Simulation summary

Within r²SCAN, the Hf 4f core level of Hf3Si2 in P4/mbm (reference: hafnium, in space group 194) is found to have a binding energy from the Fermi level of 13.80 eV, a binding energy shift of -0.40 eV, an initial state part of the shift of -0.49 eV and a screening part of the shift of 0.09 eV.